First-principles data

formula, space group, case, method, remark, result
"AlN(101̄0) fully covered with Al-NH₂ and N-H groups (one NH₂ per top Al, one H per top N)", -, "C atom (in C9H24HfN3; bonded to 3 H and C; one of 3 alike) of the adsorbed product of the step N-H* + Hf(NEtMe)4 → N-Hf(NEtMe)3* + HNEtMe, adsorbate coverage of 1.08 per nm²", r2SCAN+rVV10, the product may have lower forms, bond length C-H 1.09 Å; bond length C-C 1.53 Å; height above the adsorbate-free surface's top heavy atom 2.6 Å
clean (100) surface of TiN, -, "reaction MoCl5 → MoCl4* + Cl*, simulation cell cross-section 1.16 nm²", RPBE//r2SCAN+rVV10, not checked against measurements, reaction energy (from the separated reactants to the adsorbed products) -3.97 eV
β-Si₃N₄(0001) slab terminated by 6.0 NH₂ and 6.0 NH per square nanometer of surface, -, "surface N atom (bonded to H and Si, and to Sn of the adsorbate; accepting an H bond from N, donating an H bond to N; level with the adsorbate-free surface's top heavy atom) beside the adsorbed product of the step N-H* + Sn(NMe2)4 → N-Sn(NMe2)3* + HNMe2, adsorbate coverage of 0.67 per nm²", r2SCAN ΔSCF on r2SCAN+rVV10 geometries, "its lab check passed, but had no case like this; the product may have lower forms", "core-level N 1s binding energy (from the vacuum level of the adsorbate-free surface, calibrated to one measured line) 401.16 eV; core-level N 1s binding-energy shift (relative to the substrate's own line) 0.74 eV; initial-state part of the N 1s shift (relative to the substrate's own line) 0.76 eV; final-state (screening) part of the N 1s shift (relative to the substrate's own line) -0.02 eV"
bare amorphous HfO2, -, "ligand transfer O* + SOCl2 → O-SOCl* + Cl*, which hands Cl to a top Hf atom (originally bonded to 5 O), 1.19 nm² cell", r2SCAN+rVV10, one patch of a glass that a learned potential made, zero-point correction to the adsorption energy before reaction 0 eV; zero-point correction to the reaction energy (from the separated reactants to the product) 0.04 eV
the reaction SiBrI* → SiI* + Br* on Si-terminated TaSi2(10-12), -, -, optB88-vdW//rev-vdW-DF2, not checked against measurements, reaction energy (each species adsorbed separately) -0.77 eV
w-AlN with 4.17% P on the anion sublattice, -, fully relaxed Al₄₈P₂N₄₆ supercell, r2SCAN+rVV10, -, longitudinal sound speed along c at open circuit 11.09 km/s
isolated neutral Se–Pb atom pair, -, "lowest electronic state found, relative to the separated-atom limit", scalar-relativistic PBE0, "not checked against measurements; lacks spin-orbit coupling, which matters here", interaction energy (1.8 Å apart) 3.407 eV; interaction energy (2 Å apart) -1.791 eV; interaction energy (2.2 Å apart) -3.818 eV
diamond cubic silicon, -, "Bi_Si-Va_Si, net magnetization 1 μB (q = 0), 2 μB (q = -1)", HISS, the spin is unsure; may be a broken-symmetry spin state; this method missed its lab check, transition level above valence band (0/-1) 1.08 eV; transition level below conduction band (0/-1) 0.34 eV
bare (0001) face of cobalt, -, "reaction Ru(tmm)(CO)3 → Ru(tmm)(CO)2* + CO* (Ru(tmm)(CO)3 = tricarbonyl(trimethylenemethane)ruthenium), 10 Pa gas pressure, 0.84 nm² cell", transition-state theory on optB88-vdW//r2SCAN+rVV10, "r2SCAN+rVV10 missed its lab check on sticking probabilities; the adsorbed molecule has a nearly broken bond; the product can fall back, so it assumes a further step that takes 1 s", "log10 of the net rate per site in s⁻¹, ignoring competing reactions (150 °C) 2.7; log10 of the net rate per site in s⁻¹, ignoring competing reactions (250 °C) 2.0; log10 of the net rate per site in s⁻¹, ignoring competing reactions (350 °C) 1.6; log10 of the net rate per site in s⁻¹, ignoring competing reactions (450 °C) 1.3"
reaction Co(iPr-amd)* → Co* + iPr-amd* on Co/Si-terminated CoSi2(110), -, "iPr-amd: N,N'-diisopropylacetamidinate", r2SCAN+rVV10//rev-vdW-DF2, this method puts whole depositions too far uphill, reaction energy (each species adsorbed separately) -0.41 eV
HexSH adsorbed on amorphous Al2O3 with 7.2 OH per nm², -, "intact molecule, surface coverage 0.45 nm^-2", RPBE-D3//r2SCAN+rVV10, "not checked against measurements; one small patch, and a learned potential made the glass; the surface is metastable, as it has a lower form", adsorption energy (negative if bound) -1.04 eV
the reaction CH2CN* → CH2* + CN* on Co/Si-terminated CoSi(100), -, -, harmonic transition-state theory on optB88-vdW//rev-vdW-DF2, the same calculation in rev-vdW-DF2 missed its lab check on barriers, "log10 of the forward rate constant in s⁻¹ (200 °C) 2.2; log10 of the forward rate constant in s⁻¹ (300 °C) 4.0; log10 of the forward rate constant in s⁻¹ (400 °C) 5.2; log10 of the backward rate constant in s⁻¹ (300 °C, per site at unit coverages) 6.5"
amorphous-phase Al₂SiO₅, -, "reaction Si-O + HF → Si-F + H-O of one molecule with one Si-O bond, one typical bond, r(Si–O) = 1.7 Å, CN(attacked Si) = 4 O, CN(leaving O) = 2 Si + 1 Al, θ at O = 92°, 139° relative to the bond", PBE0-D3(BJ) on r2SCAN+rVV10 geometries, not checked against measurements; a learned potential made the glass; other bonds change too; the search is unsure in glasses with a metal; includes a lasting rearrangement of the glass, energy of the molecule beside the bond before it reacts (relative to the free gas and the empty glass) -0.15 eV
the gas-phase protolysis MoO2I2 + HCl → MoO2ClI + HI, -, -, ωB97X-D3(BJ), -, Mo-Cl distance (new bond in the first product) 2.24 Å; Mo-Cl Mayer bond order (new bond in the first product) 1.00; Hirshfeld charge on the Mo in the first product 0.82 e; H-I distance (new bond in the second product) 1.61 Å; H-I Mayer bond order (new bond in the second product) 0.99
"1st TS of Si-N scission in SiCN wet etching (etchant HF, water solvent, cluster model Si(CH₃)(OH)₂-NHSiH₃)", -, "3 further explicit waters, etchant at 1 mol/L, associative path; at this point: Si-F forms", ωB97M-V/SMD//B3LYP-D4, -, Si-N Wiberg bond order (bond to the leaving group) 0.51; intrinsic atomic orbital charge on the central Si 1.78 e; intrinsic atomic orbital charge on the leaving N -0.94 e; Si-F Wiberg bond order (forming bond) 0.12
"gallium zinc oxide (amorphous, 1 Ga per 1 Zn)", -, "O atom (neighbours Ga at 1.80 Å (which has 4 O), Ga at 1.86 Å (3 O), Zn at 2.03 Å (5 O); 3.07 Å from the defect) at an O vacancy (charge +1; the missing O was bonded to 2 Ga and 1 Zn; nearest metals Ga at 1.7 Å, Ga at 2.9 Å, Zn at 3.0 Å, Ga at 3.0 Å and Ga at 3.7 Å)", HSE06 on r2SCAN geometries, a learned potential made the glass; this form is never the stable one in HSE06, net s spin on the atom (in its PAW sphere) 0.006 electrons; net p spin on the atom (in its PAW sphere) 0.043 electrons
amorphous 2:3:1 indium-gallium-zinc oxide, -, "O atom (bonded to 4 In; 2.88 Å from the defect) at an O vacancy holding one H (charge +1; as H on metal; the missing O was bonded to 2 In, 1 Ga and 1 Zn; nearest metals Ga at 1.8 Å, In at 2.1 Å, Zn at 2.5 Å, In at 2.5 Å and In at 3.6 Å)", r²SCAN, "not checked against measurements; a learned potential made the glass; without the cell's charged background, about 0.2 eV higher per unit of positive charge; with the core hole its sign may differ", initial-state O 1s binding-energy shift (relative to its element's mean in the defect-free film) -0.33 eV; initial-state O 1s binding-energy shift (relative to the same atom without the defect) 0.09 eV
Pt, Fm-3m, Co on Pt's site at the top of the slip by 1/6[11-2] on (111), PBEsol on r2SCAN geometries, not checked against measurements, "segregation energy (on the site nearest the fault plane, negative if bound) 0.058 eV; segregation energy (on the lowest site near the fault, negative if bound) -0.028 eV"
nickel monosilicide, "Pnma, orthorhombic", "MnP prototype, b < a < c setting, isotropic in-plane tensile strain in (010), perpendicular direction free to relax", r²SCAN, -, strain energy (at 16% biaxial strain) 197.9 meV/atom; strain energy (at 17% biaxial strain) 227.3 meV/atom; strain energy (at 17.6% biaxial strain) 244.6 meV/atom; strain energy (at 18% biaxial strain) 257.6 meV/atom; strain energy (at 18.5% biaxial strain) 272.6 meV/atom; strain energy (at 19% biaxial strain) 286.5 meV/atom
bare (110) face of tungsten, -, "reaction [C4H4S]* + Mo(CO)6 → [C4H4S]Mo(CO)5* + CO at a full inhibitor layer of thiophene (bound by thiophene → C4H4S*; 2.7 per nm²), simulation cell cross-section 1.48 nm²", optB88-vdW//r2SCAN+rVV10, not checked against measurements; the top may be a constrained point on the way into the layer, transition-state energy (relative to the separated reactants) 0.11 eV
splitting of Al(CH₃)Cl* into co-products AlCl* and CH₃* on the (110) face of molybdenum, -, -, RPBE//rev-vdW-DF2, this method puts whole depositions too far uphill; a pose with a barely broken bond is lower, reaction energy (each species adsorbed separately) -0.60 eV
regular gallium-oxygen bond near the interface of amorphous Al₂O₃ on amorphous In₃GaZn₂O₈, -, "0.4 Å into the amorphous Al2O3 from interface 1, total charge 0, reaction: Ga-O + H2 → Ga-H + H-O", HISS, one path at one site in one model; not checked against measurements, energy of the initial state relative to the neutral site alone and H2 in the gas 0.32 eV; energy of the transition state relative to the neutral site alone and H2 in the gas 1.76 eV; energy of the final state relative to the neutral site alone and H2 in the gas 1.40 eV
MeNH2 adsorbed on bare Ir(111), -, "intact molecule, surface coverage 0.98 nm^-2", RPBE, -, shortest bond from adsorbate N to surface Ir 2.21 Å
Ga₂O₃ with an amorphous structure, -, "O atom (bonded to 3 Ga; to 4 Ga without the defect; 2.45 Å from the defect) at an O vacancy holding one H (charge -1; as H on metal; the missing O was bonded to 4 Ga; nearest metals Ga at 1.2 Å, Ga at 1.5 Å, Ga at 3.2 Å, Ga at 3.4 Å and Ga at 3.4 Å)", LAK on r2SCAN geometries, "such values missed their lab check; a learned potential made the glass; metals trap two of the electrons, and in HSE06 such forms are almost never as stable as charge +1", quadrupole coupling C_Q of ¹⁷O 5.05 MHz